Computed values

Formula	Space group	Functional	Formation energy [eV/atom]
TiSb2	#12	r²SCAN+rVV10	-0.3
GeSiO4	#152	r²SCAN	-2.4